First-principles data

| crystal | case | method | remark | out-of-plane polar displacement of cations relative to anions in cation layer 1 [Å] | out-of-plane polar displacement of cations relative to anions in cation layer 2 [Å] | out-of-plane polar displacement of cations relative to anions in cation layer 3 [Å] | out-of-plane polar displacement of cations relative to anions in cation layer 4 [Å] | out-of-plane polar displacement of cations relative to anions in cation layer 5 [Å] | out-of-plane polar displacement of cations relative to anions in cation layer 6 [Å] |
|---|---|---|---|---|---|---|---|---|---|
| wurtzite-phase Al0.67Sc0.33N (0001) layer between two grounded Si-terminated NiSi2 (111) contacts | 8 cation planes thick, ordered alloy with zigzag chains of the rarer cation, fluorite-type NiSi2 strained to fit the film, abrupt single-domain model, planes counted from the interface that the polarization points away from | r²SCAN+rVV10 | not checked against measurements | 0.48 | 0.52 | 0.51 | 0.51 | 0.51 | 0.50 |
| short-circuited TiN(001)/PbTiO3(001)/TiN(001) heterostructure with PbTiO3 in the tetragonal P4mm phase | 16 cation planes thick, ending in TiO2 below and PbO above, rock-salt TiN strained to fit the film, abrupt single-domain model, polarized away from the top interface, planes counted from the interface that the polarization points away from | r²SCAN+rVV10 | not checked against measurements; the electrode is strained by up to 8.1% | 0.61 | 0.38 | 0.51 | 0.35 | 0.47 | 0.33 |
| t-PbTiO3(001) (space group P4mm) between Rh-terminated RhAl(001) electrodes in short circuit | 17 cation-containing layers counted from one interface to the other in the polarization direction, PbO facing the electrodes, RhAl of CsCl type strained into registry with the film, atomically abrupt, monodomain | r²SCAN+rVV10 | not checked against measurements; the electrode is strained by up to 7.8% | 0.53 | 0.31 | 0.46 | 0.33 | 0.46 | 0.33 |
| short-circuited TiN(001)/BaTiO3(001)/TiN(001) heterostructure with BaTiO3 in the tetragonal P4mm phase | 16 cation planes thick, ending in TiO2 below and BaO above, rock-salt TiN strained to fit the film, abrupt single-domain model, polarized away from the top interface, planes counted from the interface that the polarization points away from | r²SCAN+rVV10 | not checked against measurements; the electrode is strained by up to 6.1% | 0.61 | 0.27 | 0.23 | 0.20 | 0.16 | 0.17 |